Computed values

Q: What does DD-RSH-CAM give for the H_O defect in wurtzite zinc monoxide (space group #186)?
A: The nearest-neighbour H–Zn distance, charge state +1 is 2.05 Å and the H off-site displacement, q = +1 is 0.02 Å.